DFT results

cubic Mo in Im-3m, complex of an interstitial N atom and a substitutional P_Mo defect, supercell: 108 sites, separation: 1.73 Å, shared host neighbors: none, Mo neighbors of N: 5 by RPBE on rescaled r2SCAN geometries (remark: not checked against measurements; the interaction reaches far, so further shells and periodic images may matter) -> pair binding energy (positive when binding is favorable) 0.609 eV
hexagonal Ru in P6_3/mmc, Cu_Ru-C_i pair, 96-atom host supercell by DFT (r2SCAN) (remark: not checked against measurements) -> maximum binding energy among the configurations examined (attraction positive) 0.205 eV